First-principles data

formula; case; functional; remark; nuclear quadrupole coupling constant C_Q of ¹⁷O [MHz]
amorphous InGaZnO4 of low density (5.53 g/cm³); "O atom (bonded to 4 In; 3.49 Å from the defect) at interstitial H (charge +1; as a hydroxyl; nearest metals In at 2.6 Å, In at 2.6 Å, In at 2.7 Å, Ga at 2.8 Å and Ga at 2.8 Å)"; LAK on r2SCAN geometries; "such values missed their lab check; a learned potential made the glass; includes a lasting rearrangement of the glass"; 3.02